- SiO2: α-quartz with 1 B and 2 N added, and 1 O and 1 Si removed, structure c74516: PBEsol energy from the start -1.68 eV